LaKO₂ (#166), at 5 GPa | GGA-PBEsol | lowest optical phonon at the zone centre (negative if imaginary) 108.7 cm⁻¹ | mean lattice thermal conductivity at 300 K 7.282 W/(m K) | lattice thermal conductivity across the c axis at 300 K 8.692 W/(m K) | lattice thermal conductivity along the c axis at 300 K 4.463 W/(m K) | mean lattice thermal conductivity at 300 K with a single isotope of each element 7.313 W/(m K)